Within harmonic transition-state theory on rev-vdW-DF2, the dissociation of adsorbed (CH3)3CNH2 into adsorbed CH3C(CH2)(CH3)NH2 and H on NH-precovered Ru(0001) (7.9 NH per nm²) (in-plane cell area 1.02 nm²) (remark: this method missed its lab check on clean surfaces' barriers; the layer rearranges into a higher form than its reference, and a lower one may exist; may be too fast, as any rise to the separated fragments isn't counted) is found to have a log10 k_fwd (s⁻¹) at 200 °C of 5.5, a log10 k_fwd (s⁻¹) at 300 °C of 6.7 and a log10 k_fwd (s⁻¹) at 400 °C of 7.6.
the dissociation of adsorbed O3 into adsorbed O2 and O on CH2CHCH2-precovered Rh(211) (2.8 CH2CHCH2 per nm²) (in-plane cell area 1.07 nm²) was studied in harmonic transition-state theory on RPBE//rev-vdW-DF2 (remark: an adsorbed state may be short-lived; it may split as it lands; the layer rearranges into a higher form than its reference, and a lower one may exist; no saddle, as the path falls straight to the products), where its log10 k_fwd (s⁻¹) at 200 °C equals 12.2, its log10 k_fwd (s⁻¹) at 300 °C equals 12.3 and its log10 k_fwd (s⁻¹) at 400 °C equals 12.4.
Within harmonic transition-state theory on rev-vdW-DF2, the reaction cyclo[C(CHCH2)CCHCHCH]* → cyclo[C(CHCH2)CCCHCH]* + H* on Al-terminated NiAl(100) (remark: this method missed its lab check on barriers) is found to have a log10 k_fwd (s⁻¹) at 200 °C of 1.4, a log10 k_fwd (s⁻¹) at 300 °C of 3.5, a log10 k_fwd (s⁻¹) at 400 °C of 5.0 and a base-10 logarithm of the per-site reverse rate constant in s⁻¹ at 300 °C and unit coverages of 1.8.
Within harmonic transition-state theory on RPBE//rev-vdW-DF2, the reaction Ru(Me-amd)2(CO)2* → Ru(CH3NC(CH3)NCH2)(Me-amd)(CO)2* + H* on Al-terminated RuAl(100) precovered with 4.3 C2H5 per nm² (1.61 nm² cell, Me-amd: N,N'-dimethylacetamidinate) (remark: may be too fast, as any rise to the separated fragments isn't counted; the reactant is unbound in this method, so this means little) is found to have a log10 k_fwd (s⁻¹) at 200 °C of -27.7, a log10 k_fwd (s⁻¹) at 300 °C of -21.3 and a log10 k_fwd (s⁻¹) at 400 °C of -16.8.
Within harmonic transition-state theory on optB88-vdW//rev-vdW-DF2, H transfer from adsorbed Si3H8 to the surface, leaving adsorbed SiH3SiH2SiH2, on Si-terminated C54-TiSi2(111) already bearing 3.7 N(CH3)2 per square nanometer (in-plane cell area 1.36 nm²) (remark: the same calculation in rev-vdW-DF2 missed its lab check on clean surfaces' barriers; an adsorbed state may be short-lived; it may split as it lands; the surface itself rearranges; the layer rearranges into a higher form than its reference, and a lower one may exist) is found to have a log10 k_fwd (s⁻¹) at 200 °C of -0.5, a log10 k_fwd (s⁻¹) at 300 °C of 1.4 and a log10 k_fwd (s⁻¹) at 400 °C of 2.7.
scission of surface-bound Hf(NH)I into surface-bound HfI and NH on the Hf/N termination of HfN(100) was studied in harmonic transition-state theory on rev-vdW-DF2 (remark: this method missed its lab check on barriers; the saddle is mainly another motion than the bond's breaking), where its log10 k_fwd (s⁻¹) at 200 °C equals -18.4, its log10 k_fwd (s⁻¹) at 300 °C equals -13.0, its log10 k_fwd (s⁻¹) at 400 °C equals -9.3 and its base-10 logarithm of the per-site reverse rate constant in s⁻¹ at 300 °C and unit coverages equals 7.5.
the reaction Cu(hfac)(vtms)* → Cu(vtms)* + hfac* on Al-terminated θ-CuAl2(001) precovered with 1.6 CH3CH(CH2)CH3 per nm² (1.83 nm² cell, hfac: hexafluoroacetylacetonate, vtms: vinyltrimethylsilane, SiC5H12) was studied in harmonic transition-state theory on RPBE//rev-vdW-DF2 (remark: the layer has a lower arrangement that the search missed; may be too fast, as any rise to the separated fragments isn't counted), where its log10 k_fwd (s⁻¹) at 200 °C equals 9.2, its log10 k_fwd (s⁻¹) at 300 °C equals 9.8, its log10 k_fwd (s⁻¹) at 400 °C equals 10.3 and its log₁₀ of the reaction probability per gas-surface collision at 300 °C, without blocking by the layer equals -1.2.
the reaction Ir(C2H4)2(acac)* → Ir(CH3C(O)CC(CH3)O)(C2H4)2* + H* on Ir(111) precovered with 15.5 Zn per nm² (1.61 nm² cell, acac: acetylacetonate) was studied in harmonic transition-state theory on r2SCAN+rVV10//rev-vdW-DF2 (remark: the same calculation in rev-vdW-DF2 missed its lab check on clean surfaces' barriers; the barrier may be far too high, as the path may not begin at the reactant's lowest pose; may be too fast, as any rise to the separated fragments isn't counted), where its log10 k_fwd (s⁻¹) at 200 °C equals 0.7, its log10 k_fwd (s⁻¹) at 300 °C equals 2.7, its log10 k_fwd (s⁻¹) at 400 °C equals 4.1 and its log10 of the reaction probability per incident gas molecule at 300 °C equals -6.9.
Within harmonic transition-state theory on RPBE//rev-vdW-DF2, the surface reaction HCOOH_ads → HCOO_ads + H_ads on Mo(110) with 5.3 × 10¹⁴ cm⁻² of preadsorbed I (in-plane cell area 1.12 nm²) (remark: the layer rearranges into a higher form than its reference, and a lower one may exist; the reactant is unbound in this method, so this means little) is found to have a log10 k_fwd (s⁻¹) at 200 °C of 13.0, a log10 k_fwd (s⁻¹) at 300 °C of 13.1 and a log10 k_fwd (s⁻¹) at 400 °C of 13.1.
Within harmonic transition-state theory on rev-vdW-DF2, hydrogen transfer from adsorbed SiHCH3 to the Si-terminated HfSi(210) surface (b < c < a setting) to form adsorbed SiCH3 (remark: this method missed its lab check on barriers) is found to have a log10 k_fwd (s⁻¹) at 200 °C of 8.2, a log10 k_fwd (s⁻¹) at 300 °C of 9.2, a log10 k_fwd (s⁻¹) at 400 °C of 9.8 and a base-10 logarithm of the per-site reverse rate constant in s⁻¹ at 300 °C and unit coverages of 12.7.
Within harmonic transition-state theory on rev-vdW-DF2, cyclo[CH(SiI3)CHCHCHCH]* → (Cp)* + SiI3* on the Mo/Si-terminated tetragonal MoSi2(110) surface (remark: this method missed its lab check on barriers; the path may rise further; only an estimate, as no saddle converged) is found to have a log10 k_fwd (s⁻¹) at 200 °C of 9.6, a log10 k_fwd (s⁻¹) at 300 °C of 9.9, a log10 k_fwd (s⁻¹) at 400 °C of 10.1, a base-10 logarithm of the per-site reverse rate constant in s⁻¹ at 300 °C and unit coverages of 2.8 and a log10 of the reaction probability per incident gas molecule at 300 °C of 0.0.
the reaction SiH3N(CH3)2* → N(CH3)2* + SiH3* on Si-terminated CoSi2(111) precovered with 3.6 N(CH3)2 per nm² (1.12 nm² cell) was studied in harmonic transition-state theory on rev-vdW-DF2 (remark: this method missed its lab check on clean surfaces' barriers; the barrier may be too high, as the path starts above the reactants' lowest state; the layer rearranges into a higher form than its reference, and a lower one may exist; the path may rise further; a lower path may have been missed; only an estimate, as no saddle converged; may be too fast, as any rise to the separated fragments isn't counted), where its log10 k_fwd (s⁻¹) at 200 °C equals -6.9, its log10 k_fwd (s⁻¹) at 300 °C equals -3.8, its log10 k_fwd (s⁻¹) at 400 °C equals -1.5 and its log₁₀ of the reaction probability per gas-surface collision at 300 °C, without blocking by the layer equals -16.5.